- the transition state of the gas-phase protolysis TiI4 + CH3CH2OH → Ti(CH3CH2O)I3 + HI, singlet path: ωB97X-D3(BJ) interatomic distance R(H-I) of the incipient bond 1.77 Å, Mayer bond order of the incipient H···I bond 0.67